Simulation summary

compound & space group & case & functional & adsorption energy of the undissociated NH3 molecule with the r²SCAN meta-GGA [eV] \\
\hline
Mo6Se7 & R3 & (10-11) surface & DFT (r2SCAN) & -1.41 \\
rhombohedral Li4CaAs2 & No. 166 & (0001) surface & DFT (r2SCAN) & -0.59 \\
tetragonal ThAs2 & No. 129 & (001) surface & DFT (r2SCAN) & -0.93 \\
orthorhombic Mn2FeAl & No. 44 & (112) surface & DFT (r2SCAN) & -0.72 \\
rhombohedral TiMnNi4Cu3Al5 & No. 160 & (11-20) surface & DFT (r2SCAN) & -1.41 \\
LaCuGeN & P4/nmm & (111) surface & DFT (r2SCAN) & -0.82 \\
Ca2ZnN2 & I4/mmm & (110) surface & DFT (r2SCAN) & -0.59 \\
tetragonal Ta5C4H & No. 87 & (001) surface & DFT (r2SCAN) & -1.10 \\
monoclinic Sc4SeS4 & No. 12 & (31-2) surface & DFT (r2SCAN) & -1.09 \\
α-BaAl2Ge2 & - & (001) surface & DFT (r2SCAN) & -0.68 \\
Ba4SrAs4 & Cmce & (001) surface & DFT (r2SCAN) & -0.67 \\
hexagonal Ti3V2As3 & No. 193 & (0001) surface & DFT (r2SCAN) & -0.98 \\